Computed values

Ni3(PO4)2·8H2O (C2/m) | r²SCAN+U+rVV10 | average Ni Bader charge 1.40 e | average H Bader charge 0.64 e | average P Bader charge 3.86 e | average O Bader charge -1.38 e